DFT results

Crystal  System  Theory  Remark  Result
SiO2(101) (α-cristobalite, single SiOH: 4.9 nm⁻²)  surface O atom (bonded to Si, and to Mo of the adsorbate; 0.3 Å below the adsorbate-free surface's top heavy atom) beside the adsorbed product of the step O-Mo(NtBu)2(NMe2)* → O-MoH(NtBu)2* + MeN=CH2 (earlier: Mo(NtBu)2(NMe2)2 binds at O-H and loses NMe2 as HNMe2), adsorbed at an areal density of 0.61/nm²  PBEsol ΔSCF on r2SCAN+rVV10 geometries  its lab check passed, but had no case like this; the product may have lower forms  O 1s core-electron binding energy (CEBE) from the adsorbate-free substrate's vacuum level on a scale anchored to one measured line 536.59 eV; O 1s BE shift from the substrate signal -1.35 eV
hydroxylated α-Al2O3(0001) slab carrying 15.3 bridging OH groups per square nanometer of surface  surface O atom (bonded to H and 2 Al, and to Mo of the adsorbate; level with the adsorbate-free surface's top heavy atom) beside the adsorbed product of the step O-H* + O-MoF5* → (O)2MoF4* + HF (earlier: MoF6 binds at O-H and loses F as HF), adsorbed at an areal density of 0.73/nm²  r2SCAN ΔSCF on r2SCAN+rVV10 geometries  its lab check passed, but had no case like this; the product may have lower forms  O 1s core-electron binding energy (CEBE) from the adsorbate-free substrate's vacuum level on a scale anchored to one measured line 536.35 eV; O 1s BE shift from the substrate signal 2.11 eV; initial-state contribution to the O 1s core-level shift relative to the substrate peak 1.67 eV; final-state component of the O 1s CLS (referenced to the substrate line) 0.44 eV
hydroxylated monoclinic HfO2(-111), with 2.3 terminal OH and 2.3 bridging OH per nm²  O atom (in C7H12HfNO; bonded to H and Hf, and to Hf of the surface) of the adsorbed product of the step O-Hf(C5H5)(NMe2)2* + H2O → O-Hf(C5H5)(NMe2)(OH)* + HNMe2 (earlier: HfCp(NMe2)3 binds at O-H and loses NMe2 as HNMe2), coverage 0.76 per nm²  PBEsol ΔSCF on r2SCAN+rVV10 geometries  its lab check passed, but had no case like this; the product may have lower forms  O 1s core-electron binding energy (CEBE) from the adsorbate-free substrate's vacuum level on a scale anchored to one measured line 537.30 eV; O 1s BE shift from the substrate signal 1.95 eV
clean β-Ga2O3(010) surface  surface O atom (bonded to H and 2 Ga; 0.1 Å below the adsorbate-free surface's top heavy atom) beside reacted EtSH (split into C2H5S (on Ga) and H (on O)), adsorbed at an areal density of 0.73/nm²  PBEsol ΔSCF on r2SCAN+rVV10 geometries  its lab check passed, but had no case like this; the surface is metastable, as it has a lower form; other products may be lower  O 1s core-electron binding energy (CEBE) from the adsorbate-free substrate's vacuum level on a scale anchored to one measured line 538.40 eV; O 1s BE shift from the substrate signal 1.98 eV
hydroxyl-covered wurtzite-type ZnO(0001) bearing 5.6 bridge-bonded OH groups per square nanometer  O atom (bonded to H and C, and to Zn of the surface; accepting an H bond from O, donating an H bond to O) of intact adsorbed EtOH, adsorbed at an areal density of 0.92/nm²  r2SCAN ΔSCF on r2SCAN+rVV10 geometries  the slab has an unscreened polarization field; the slab's own field lowers the top's lines by roughly 0.2 eV against the substrate's; at best metastable, as a reacted form is lower; a bond of the surface opens  O 1s core-electron binding energy (CEBE) from the adsorbate-free substrate's vacuum level on a scale anchored to one measured line 535.54 eV; O 1s BE shift from the substrate signal 2.27 eV; initial-state contribution to the O 1s core-level shift relative to the substrate peak 1.01 eV
Si(100)-(2×1) with every dimer capped by one OH and one H, the OH groups aligned on one side of the row  O atom (bonded to C and Al; accepting an H bond from O) of intact adsorbed AlMe2(OiPr), adsorbed at an areal density of 0.85/nm²  r2SCAN ΔSCF on r2SCAN+rVV10 geometries  its lab check passed, but had no case like this  O 1s core-electron binding energy (CEBE) from the adsorbate-free substrate's vacuum level on a scale anchored to one measured line 535.36 eV
0.5 ML O(3-fold hollow)/Mo(110)-(2×1)  O atom (bonded to C, and to 2 Mo of the surface) of intact adsorbed HCOOH, adsorbed at an areal density of 0.89/nm²  PBEsol ΔSCF on r2SCAN+rVV10 geometries  at best metastable, as a reacted form is lower  oxygen 1s electron binding energy below the Fermi level after calibration against a single experimental peak 532.93 eV
Mo(110)/a-Al2O3/Mo(110) MIM structure with 6.2 added oxygen atoms per nm²  O atom (bonded to 1 Nb at 2.04 Å and 3 Mo at 2.09 to 2.16 Å; bonded to the added Nb; 1.3 Å outside the electrode's outer plane) at Nb on Al's site (2.1 Å into the amorphous Al2O3 from the electrode's outer plane) in a stack  r2SCAN ΔSCF  atoms' shifts narrowly missed their lab check; one small model of the interface; the stack has a lower, rebuilt form; the oxide's binding energies are probably too high  O 1s CEBE (zero at EF, scale calibrated to one measured line) 531.04 eV
adsorbate-free Ir(111)  O atom (bonded to C and Si, and to Ir of the surface) of intact adsorbed SiMe3(OMe), adsorbed at an areal density of 0.98/nm²  r2SCAN ΔSCF on r2SCAN+rVV10 geometries  its lab check passed, but had no case like this  oxygen 1s electron binding energy below the Fermi level after calibration against a single experimental peak 531.90 eV
adsorbate-free W(110)  O atom (in C8H10O2Ru; bonded to C, and to 2 W of the surface) of the adsorbed product of the step Ru(dmbd)(CO)3 → Ru(dmbd)(CO)2* + CO* (dmbd = 2,3-dimethylbutadiene), adsorbed at an areal density of 0.88/nm²  RPBE ΔSCF on r2SCAN+rVV10 geometries  its lab check passed, but had no case like this; the product may have lower forms  oxygen 1s electron binding energy below the Fermi level after calibration against a single experimental peak 531.49 eV
bare a-InGaZnO4 surface  surface O atom (bonded to 2 Ga, and to Zr of the adsorbate; 0.2 Å below the adsorbate-free surface's top heavy atom) beside intact adsorbed ZrCp(NMe2)3, adsorbed at an areal density of 0.86/nm²  r2SCAN ΔSCF on r2SCAN+rVV10 geometries  its lab check passed, but had no case like this; one small patch, and a learned potential made the glass; at best metastable, as a reacted form is lower  O 1s core-electron binding energy (CEBE) from the adsorbate-free substrate's vacuum level on a scale anchored to one measured line 535.87 eV; O 1s BE shift from the substrate signal -0.17 eV; initial-state contribution to the O 1s core-level shift relative to the substrate peak -0.17 eV; final-state component of the O 1s CLS (referenced to the substrate line) 0.00 eV
4H-SiC(0001), with one OH on each top Si atom  surface O atom (bonded to Si; accepting 2 H bonds from O; level with the adsorbate-free surface's top heavy atom) beside reacted 1,3-dimethylimidazol-2-ylidene (turned into C5H9N2 (with H from the slab, with no bond to the surface)), coverage 1.02 per nm²  PBEsol ΔSCF on r2SCAN+rVV10 geometries  an idealized termination; other products may be lower  O 1s core-electron binding energy (CEBE) from the adsorbate-free substrate's vacuum level on a scale anchored to one measured line 534.14 eV
bare Pt(111)  O atom (in O3Ru; bonded to Ru) of the adsorbed product of the step RuO4 → RuO3* + O*, coverage 0.94 per nm²  RPBE ΔSCF on r2SCAN+rVV10 geometries  its lab check passed, but had no case like this; the program warned about the relaxation's electronic state; the product may have lower forms  oxygen 1s electron binding energy below the Fermi level after calibration against a single experimental peak 529.39 eV
bare Ru(0001)  O atom (bonded to 3 Ru of the surface; one of 3 alike) of reacted O3 (split into 3 × O (on Ru)), coverage 0.99 per nm²  RPBE ΔSCF on r2SCAN+rVV10 geometries  other products may be lower  oxygen 1s electron binding energy below the Fermi level after calibration against a single experimental peak 530.27 eV
hydroxylated m-ZrO2(-111) slab with 4.5 bridge-bonded OH per nm² of surface  surface O atom (bonded to 3 Zr, and to C of the adsorbate; 0.9 Å below the adsorbate-free surface's top heavy atom) beside intact adsorbed HCOOH, adsorbed at an areal density of 0.75/nm²  PBEsol ΔSCF on r2SCAN+rVV10 geometries  its lab check passed, but had no case like this; at best metastable, as a reacted form is lower; a bond of the surface opens  O 1s core-electron binding energy (CEBE) from the adsorbate-free substrate's vacuum level on a scale anchored to one measured line 536.32 eV; O 1s BE shift from the substrate signal 1.49 eV
(111)-oriented CoSi2 with a bare surface ending in the atomic planes Si, Co, Si  O atom (bonded to C) of intact adsorbed CO, adsorbed at an areal density of 0.91/nm²  PBEsol ΔSCF on r2SCAN+rVV10 geometries  its lab check passed, but had no case like this  oxygen 1s electron binding energy below the Fermi level after calibration against a single experimental peak 532.03 eV
amorphous HfO2 layer between (001)-oriented TiN electrodes with an additional 5.2 oxygen atoms per square nanometre  added O atom (bonded to 2 Ti at 1.87 to 1.90 Å and 1 Hf at 2.09 Å; 1.5 Å into the amorphous HfO2 from the electrode's outer plane) at interstitial O (1.5 Å into the amorphous HfO2 from the electrode's outer plane) in a stack  LAK ΔSCF on r2SCAN geometries  atoms' shifts narrowly missed their lab check; one small model of the interface; the stack has a lower, rebuilt form; includes a wider rearrangement of the stack; atoms move off their sites; the oxide's binding energies are probably too high  O 1s CEBE (zero at EF, scale calibrated to one measured line) 529.64 eV
clean (10-10)-oriented AlN surface  O atom (in C5H7O2; bonded to C, and to Al of the surface; O-C 1.41 Å, O-surface Al 1.76 Å) of reacted acetylacetone (enol) (split into C5H7O2 (on Al and N) and H (on N)), adsorbed at an areal density of 1.08/nm²  PBEsol ΔSCF on r2SCAN+rVV10 geometries  its lab check passed, but had no case like this; other products may be lower  O 1s core-electron binding energy (CEBE) from the adsorbate-free substrate's vacuum level on a scale anchored to one measured line 535.52 eV
W(110)/a-SiO2/W(110) MIM structure with 1.8 added oxygen atoms per nm²  O atom (bonded to 2 Si at 1.62 to 1.64 Å with an angle of 130°; 4.7 Å into the amorphous SiO2 from the electrode's outer plane) in a stack  LAK ΔSCF on r2SCAN geometries  atoms' shifts narrowly missed their lab check; one small model of the interface; the stack has a lower, rebuilt form; the oxide's binding energies are probably too high  O 1s CEBE (zero at EF, scale calibrated to one measured line) 532.75 eV
hydroxylated anatase TiO2(001) at a terminal OH coverage of 4.7 nm⁻²  surface O atom (bonded to Ti; accepting an H bond from N, accepting 2 H bonds from O; 0.2 Å below the adsorbate-free surface's top heavy atom) beside reacted BuNH2 (turned into C4H12N (with H from the slab, with no bond to the surface)), adsorbed at an areal density of 0.78/nm²  r2SCAN ΔSCF on r2SCAN+rVV10 geometries  the real surface's full reconstruction is left out; other products may be lower  O 1s core-electron binding energy (CEBE) from the adsorbate-free substrate's vacuum level on a scale anchored to one measured line 535.28 eV; O 1s BE shift from the substrate signal -0.38 eV; initial-state contribution to the O 1s core-level shift relative to the substrate peak -0.70 eV; final-state component of the O 1s CLS (referenced to the substrate line) 0.32 eV
clean (100)-oriented TiN surface  O atom (bonded to H and C, and to Ti of the surface) of intact adsorbed tBuCOOH, adsorbed at an areal density of 0.86/nm²  RPBE ΔSCF on r2SCAN+rVV10 geometries  its lab check passed, but had no case like this; at best metastable, as a reacted form is lower  oxygen 1s electron binding energy below the Fermi level after calibration against a single experimental peak 533.04 eV